Computed values

compound; space group; system; theory; remark; ΔE relative to P63mc (form 1) [meV/atom]
6H-SiC; P63mc; started as P63mc (form 2); GGA-PBE; doubtful: it includes the strain energy of another functional's geometry; 0.06
ZnS; P6₃/mmc, No. 194; -; PET-OMat-S (machine-learned potential); -; 343.4